DFT results

r2SCAN predicts that ZrFe3Ge2 (space group P63/mmc) has a shear modulus of elasticity of 59 GPa and an E-modulus of 154 GPa.